Calculated properties

* BaCdOS (space group Cmcm): MACE-MPA-0 (machine-learned potential) (remark: without LO-TO splitting) highest optical phonon frequency at Γ 530 1/cm
* B2 iron rhodium (space group #221): DFT (LDA) magnetic moment 2.08 μB/atom; vs expt.: saturation moment per atom = 1.85 μB (CsCl-type, polycrystal, 52.0 at.% Rh; high-temperature ferromagnetic phase, extrapolated to 0 K, magnetization)